Formula; Symmetry; System; Method; Remark; Result
IrZn2Ge; -; (0001) film, about 8 Å thick (on the ordered crystal's own axes), with Hg for the outermost Zn; r2SCAN meta-GGA; -; DOS near E_F (about ±0.2 eV) 0.449 states/eV per atom
MnCo5; P4/mmm; (101) surface, 9.5 Å film; DFT (PBEsol); doubtful; net magnetic moment μ 1.23 μ_B/atom
Sc7SnGeTe2; Cm; -; r2SCAN meta-GGA; -; "mean nearest-neighbour (NN) distance of germanium for a coordination number of 9 2.897 Å; mean nearest-neighbour (NN) distance of tin for a coordination number of 9 3.011 Å"
Mg-Au-Ga compound Mg5Au6Ga; C2/m; Va_{Au} (q = 0) (next to 6 Au, 2 Ga and 6 Mg), 24-atom cell, μ_i = μ_i(pure element); DFT (PBEsol); doubtful; energy of formation 0.88 eV
RbIF(101) surface; I4/mmm; 8.1 Å thick layer; DFT-LDA; -; ionization potential 4.46 eV
Sc8Te (scandium telluride); P-62m; -; HSE06 hybrid DFT; -; theoretical VBM–CBM gap 0.00 eV
Au-Cu compound AuCu; Pmma; Cd_{Au}, 1 out of 16; HSE06 hybrid DFT; -; substitutional energy -0.01 eV
Li2TeI6; R-3; 2D sheet, layer count 1; rVV10; doubtful; electron effective mass 2.11 m_0
AgCuPS4; I-4; -; optPBE-vdW; -; DOS near E_F (about ±0.4 eV) 0.564 states/eV per atom
Ba-Au-Cu compound Ba2AuCu; R3m; -; r²SCAN+D4; -; theoretical VBM–CBM gap 0.00 eV
Zr-Pt-In compound Zr6PtIn; Pm-3; W_{Zr}, 1 out of 24; r2SCAN meta-GGA; -; "unit cell dimension a 5.509 Å; avg. dopant–NN distance (14 neighbors) 3.148 Å; ΔV/V (per-atom volumes) -1.313 %"
Mg3Pb4Se7 (magnesium lead selenide); C2/m; (100) surface plane, 8.3 Å thick layer; HSE12; -; theoretical smallest direct gap 1.639 eV